Calculated properties

compound  space group  case  functional  remark  result
CoCu3  Cmme, no. 67  -  PET-OMat-S (machine-learned potential)  -  formation energy per atom 0.08 eV per atom
NiAuAg6In4  Cm  +2% biaxial strain in the (010) plane, other dimensions held  LDA  -  electronic DOS in a window of about ±0.4 eV centered on the Fermi energy 0.374 states/eV per atom
ordered CdS0.75Te0.25  Cm, no. 8  -  Stillinger-Weber (force field)  without LO-TO splitting  maximum zone-center phonon frequency (no LO-TO splitting) 367 1/cm
TiSiO4 (titanium orthosilicate)  F-43m, no. 216  -  PBE+U  -  average volume per atom 21.4 Å³ per atom